Calculated properties

Within non-spin-polarized r2SCAN+rVV10//rev-vdW-DF2, the reaction CCHCHCHCC* → CCHCHCHC* + C* on RuAl(110) (remark: the same calculation in rev-vdW-DF2 missed its lab check; these minima needn't be the lowest) is found to have a forward barrier from the local minimum just before the transition state of 0.408 eV and a reverse barrier from the local minimum just after the transition state of 1.096 eV.